Computed values

Formula & Symmetry & System & observed & Method & Remark & Surface energy [J/m2] \\
\hline
SnHfO$_{4}$ & I4$_{1}$md, #109 & (110) slab, 4.8 Å thick & - & PET-OMat-S (machine-learned potential) & - & 1.2 \\
Ca$_{3}$Hg$_{2}$ & P4/mbm, #127 & (100) slab, 4.2 Å thick & - & PET-OMAD-S (machine-learned potential) & - & 0.7 \\
NiAs-type CrSb & - & (10-10) slab, 13.7 Å thick & - & r2SCAN+rVV10 & doubtful: it includes the strain energy of another functional's geometry & 1.2 \\
rutile HfO$_{2}$ & P4$_{2}$/mnm, #136 & (001) slab, 4.9 Å thick & - & r2SCAN & - & 2.5 \\
Ta & Im-3m & (111) surface, 4.7 Å film & Ta (Im-3m): mean surface energy = 2.5 J/m² (solid at melting point) & LDA & doubtful: it includes the strain energy of another functional's geometry & 3.1 \\
RhSi & P2$_{1}$/c, #14 & (010) slab, 6.9 Å thick & - & SCAN & doubtful: it includes the strain energy of another functional's geometry & 1.9 \\
zinc-blende AlSb & - & (110) slab, 13.2 Å thick & - & LDA & - & 0.7 \\
HgLiTe & Pnma, #62 & (100) slab, 7.8 Å thick & - & PBEsol & doubtful: the cells may differ in a second way, such as a distortion that only some of them made, so their differences needn't come from the stated change & 0.4 \\
Hf$_{3}$CN$_{2}$ & Immm, #71 & (001) slab, 19.3 Å thick & - & PBEsol & - & 2.8 \\
wurtzite CdSe & P6$_{3}$mc, #186 & (10-10) slab, 3.8 Å thick & - & WC & doubtful: it includes the strain energy of another functional's geometry & 0.3 \\
CoPtNi & P4/nmm & (100) surface, 5.3 Å film & - & EAM (force field) & - & 2.6 \\
Cs2PdI6 & I4/mmm & (100)-oriented surface, 8.9 Å thick film & - & PBEsol & - & 0.1 \\
fluorite-type SrCl$_{2}$ & - & (111) slab, 16.0 Å thick & - & PBE+D4 & - & 0.3 \\
W$_{2}$GeSi$_{3}$ & Amm2, #38 & (010) slab, 6.9 Å thick & - & PBEsol & - & 2.3 \\
Si$_{3}$C$_{2}$Ge & C2, #5 & (100) slab, 15.2 Å thick & - & LDA & doubtful: it includes the strain energy of another functional's geometry & 1.3 \\
NiCu$_{2}$ & Fm-3m, #225 & (311) slab, 11.4 Å thick & - & MEAM (force field) & - & 1.2 \\
Cu2O & Pn-3m & (111) surface, 7.3 Å film & - & PBEsol & - & 0.9 \\
Pd & Fm-3m, #225 & (111) slab, 17.9 Å thick & Pd (fcc, Fm-3m): mean surface energy = 2.1 J/m² & PBEsol & - & 1.8 \\
InBP2 & P3m1 & (11-20) surface, 3.7 Å film & - & PET-MAD-S 1.6 (machine-learned potential) & - & 0.2 \\
rutile WO2 & P42/mnm & (100) surface, 12.5 Å film & - & PET-OMAD-S (machine-learned potential) & - & 1.7 \\
GaAlP$_{2}$ & R3m, #160 & (11-20) slab, 11.6 Å thick & - & MS2 & doubtful: it includes the strain energy of another functional's geometry & 1.0 \\
TaNbC & P3m1 & (11-20) surface, 6.2 Å film & - & PBEsol & - & 3.6 \\
bronze-phase TiO$_{2}$ & - & (100) slab, 11.7 Å thick & TiO2 (rutile, P42/mnm): mean surface energy = 2.2 J/m² (calorimetry) & rigid-ion Morse (force field) & - & 1.3 \\
CsCl-type CsBr & - & (110) slab, 15.0 Å thick & - & WC & doubtful: it includes the strain energy of another functional's geometry & 0.1 \\
Ta2WCN2 & Amm2 & (010)-oriented surface, 9.2 Å thick film & - & PBEsol & doubtful: it includes the strain energy of another functional's geometry & 3.6 \\
Zn$_{2}$SeTe & P3m1, #156 & (11-20) slab, 4.2 Å thick & - & r2SCAN+D3(BJ) & doubtful: it includes the strain energy of another functional's geometry & 0.4 \\
B$_{2}$Te$_{5}$ & I4/m, #87 & (100) slab, 3.8 Å thick & - & revPBE & doubtful: it includes the strain energy of another functional's geometry & 0.2 \\
Mg$_{2}$Ag$_{5}$ & C2/m, #12 & (001) slab, 13.2 Å thick & - & PBE & - & 1.0 \\
HgTe & F-43m, #216 & (110) slab, 11.6 Å thick & - & Stillinger-Weber (force field) & - & 0.4 \\
InGaN$_{2}$ & P3m1, #156 & (11-20) slab, 8.4 Å thick & - & PBE+D3(BJ) & doubtful: it includes the strain energy of another functional's geometry & 1.7 \\
Zn3S2Se & Imm2 & (010) surface, 5.8 Å film & - & PBEsol & - & 0.6 \\
AgO & P4$_{2}$/mmc, #131 & (101) slab, 5.6 Å thick & - & PBEsol & - & 0.5 \\